DFT results

r²SCAN with HSE06 band edges predicts that N on S's site in Ag2Al2Se3S in C2 (remark: further charges may be stable) has a number of unpaired electrons (q = 0) of 1 and a number of unpaired electrons (q = -1) of 0.00. r²SCAN+rVV10 with HSE06 band edges predicts that interstitial Cd in CdBeTe2 in I-42d has a number of unpaired electrons (q = +2) of 0.00, a number of unpaired electrons (q = +1) of 1, a number of unpaired electrons (q = 0) of 0.00 and a number of unpaired electrons (q = -2) of 0.00. r²SCAN with HSE06 band edges gives a Sr_Zr center in Sr2Zr7O16 in R-3, No. 148 (Wyckoff site 18f, x = 0.0, y = 0.37, z = 0.89) (remark: further charges may be stable) a number of unpaired electrons (q = 0) of 0.00, a number of unpaired electrons (q = -1) of 1 and a number of unpaired electrons (q = -2) of 0.00. r²SCAN with HSE06 band edges gives a V_Se center in defect chalcopyrite HgAl2Se4 in I-4, No. 82 a number of unpaired electrons (q = +2) of 0.00, a number of unpaired electrons (q = 0) of 0.00 and a number of unpaired electrons (q = -1) of 1. r²SCAN with HSE06 band edges predicts that a Li_Be center in chalcopyrite BeGeN2 (remark: further charges may be stable) has a number of unpaired electrons (q = 0) of 1 and a number of unpaired electrons (q = -1) of 0.00. r²SCAN with HSE06 band edges predicts that a vanadium atom occupying a Cd lattice site in Cd4BeS5 in I-4, No. 82 has a number of unpaired electrons (q = +2) of 1, a number of unpaired electrons (q = +1) of 2 and a number of unpaired electrons (q = 0) of 3. r²SCAN with HSE06 band edges gives Sr on Ag's site in AgZn3InS5 in P1 (site 1a at 0.5 0.52 0.6) (remark: further charges may be stable) a number of unpaired electrons (q = +1) of 0.00 and a number of unpaired electrons (q = 0) of 1. r²SCAN with HSE06 band edges predicts that a Fe_Sn center in kesterite Cu2ZnSnSe4 (remark: further charges may be stable) has a number of unpaired electrons (q = -1) of 5. r²SCAN+rVV10 with HSE06 band edges gives Cl vacancy in LiNbCl6 in R-3 (remark: further charges may be stable; The perfect crystal gains by a distortion that a defect or a carrier set off in another calculation, so it is probably unstable at 0 K, and these numbers are for the undistorted form) a number of unpaired electrons (q = +1) of 0.00 and a number of unpaired electrons (q = 0) of 1. r²SCAN with HSE06 band edges gives a Mg_Si center in sinoite (Si2ON2) a number of unpaired electrons (q = +4) of 0.00, a number of unpaired electrons (q = +2) of 0.00, a number of unpaired electrons (q = 0) of 2, a number of unpaired electrons (q = -1) of 1 and a number of unpaired electrons (q = -2) of 0.00. r²SCAN with HSE06 band edges predicts that a Zn_Pt center in ZnPtF6 in R-3, No. 148 (remark: further charges may be stable) has a number of unpaired electrons (q = -1) of 1 and a number of unpaired electrons (q = -2) of 0.00. r²SCAN with HSE06 band edges gives a Ti_i center in PbTi3O7 in P2_1/m, No. 11 (remark: further charges may be stable) a number of unpaired electrons (q = +4) of 0.00, a number of unpaired electrons (q = +3) of 1 and a number of unpaired electrons (q = +2) of 0.00.